DFT results

| Compound | Space group | Case | Theory | Remark | Result |
|---|---|---|---|---|---|
| Ru2Al3 | I4/mmm | Os2Al3-type crystal, [110] tensile test, cell otherwise free to relax | DFT-r2SCAN | - | true tensile stress (at 1% tensile strain) 3.17 GPa; true tensile stress (at 2.5% tensile strain) 7.64 GPa; true tensile stress (at 5% tensile strain) 14.3 GPa; true tensile stress (at 7.5% tensile strain) 19.9 GPa |
| cobalt disilicide | Fm-3m | CaF2 prototype, tensile axis ∥ [211], all other σij = 0 | DFT-r2SCAN | - | true tensile stress (at 1% tensile strain) 2.10 GPa; true tensile stress (at 2.5% tensile strain) 5.19 GPa; true tensile stress (at 5% tensile strain) 9.68 GPa; true tensile stress (at 7.5% tensile strain) 13.2 GPa |
| W | Im-3m | ordered alloy with Mo on 1 of 16 W sites, neutral W15Mo cell of symmetry Pm-3m, in tension along [100], other stresses relaxed | DFT-r2SCAN | - | true tensile stress (at 1% tensile strain) 4.21 GPa; true tensile stress (at 2.5% tensile strain) 10.0 GPa; true tensile stress (at 5% tensile strain) 18.8 GPa; true tensile stress (at 7.5% tensile strain) 25.7 GPa; true tensile stress (at 10% tensile strain) 30.0 GPa; true tensile stress (at 12.5% tensile strain) 31.6 GPa |
| germanium(II) telluride | R3m | polar rhombohedral structure, in uniaxial strain normal to (0001), lateral lattice held | DFT-r2SCAN | - | true tensile stress (at 1.2% tensile strain) 0.35 GPa; true tensile stress (at 3% tensile strain) 0.76 GPa; true tensile stress (at 6% tensile strain) 1.25 GPa; true tensile stress (at 9% tensile strain) 1.54 GPa; true tensile stress (at 12% tensile strain) 1.64 GPa; true tensile stress (at 13.5% tensile strain) 1.71 GPa |
| NbN | Fm-3m | in uniaxial strain normal to (110), lateral lattice held | RPBE | in r2SCAN the structure is unstable, or nearly so, even before it's strained | true tensile stress (at 1.2% tensile strain) 5.06 GPa; true tensile stress (at 3% tensile strain) 11.9 GPa; true tensile stress (at 6% tensile strain) 20.9 GPa; true tensile stress (at 9% tensile strain) 27.4 GPa; true tensile stress (at 12% tensile strain) 31.2 GPa; true tensile stress (at 15% tensile strain) 33.3 GPa |
| hafnium metal | P63/mmc | tensile axis ∥ [2-1-10], all other σij = 0 | DFT-r2SCAN | - | true tensile stress (at 8.1% tensile strain) 6.59 GPa; true tensile stress (at 8.8% tensile strain) 6.36 GPa; true tensile stress (at 10% tensile strain) 5.78 GPa |
| TiO2 | P42/mnm | rutile-type structure, in tension along [110], other stresses relaxed | RPBE | past the first instability in r2SCAN | true tensile stress (at 15% tensile strain) 21.7 GPa; true tensile stress (at 17.5% tensile strain) 21.0 GPa |
| platinum cobaltate | R-3m | delafossite lattice, stretched along [10-10] under uniaxial stress, all other stresses vanishing | DFT-PBEsol | - | true tensile stress (at 1% tensile strain) 2.83 GPa; true tensile stress (at 2.5% tensile strain) 6.83 GPa; true tensile stress (at 5% tensile strain) 13.1 GPa; true tensile stress (at 7.5% tensile strain) 19.0 GPa; true tensile stress (at 10% tensile strain) 24.5 GPa; true tensile stress (at 12.5% tensile strain) 28.8 GPa |
| titanium(III) nitride | Fm-3m | ordered alloy formed by replacing 1 out of every 8 N atoms with P, neutral Ti8N7P cell of symmetry Fm-3m, in tension along [100], other stresses relaxed | DFT-r2SCAN | - | true tensile stress (at 1% tensile strain) 4.74 GPa; true tensile stress (at 2.5% tensile strain) 10.9 GPa; true tensile stress (at 5% tensile strain) 18.9 GPa; true tensile stress (at 7.5% tensile strain) 24.7 GPa; true tensile stress (at 10% tensile strain) 28.6 GPa; true tensile stress (at 12.5% tensile strain) 30.1 GPa |
| ZrB2 | P6/mmm | AlB2-type structure, in tension along [0001], other stresses relaxed | DFT-r2SCAN | - | true tensile stress (at 30% tensile strain) 55.1 GPa; true tensile stress (at 32.5% tensile strain) 55.1 GPa; true tensile stress (at 35% tensile strain) 54.5 GPa; true tensile stress (at 37.5% tensile strain) 53.7 GPa |
| tantalum trialuminide | I4/mmm | D0_22, constant P = 4 GPa, tension ∥ [001], other stress components relaxed, stress and strain relative to the hydrostatically compressed cell | DFT-PBEsol | past the first instability in r2SCAN | true tensile stress (at 32.5% tensile strain) 34.9 GPa |
| Cu | Fm-3m | in tension along [211], other stresses relaxed | DFT-PBEsol | past the first instability in r2SCAN | true tensile stress (at 10% tensile strain) 12.4 GPa; true tensile stress (at 12.5% tensile strain) 13.9 GPa; true tensile stress (at 15% tensile strain) 14.8 GPa; true tensile stress (at 17.5% tensile strain) 15.3 GPa; true tensile stress (at 20% tensile strain) 15.4 GPa; true tensile stress (at 22.5% tensile strain) 15.2 GPa |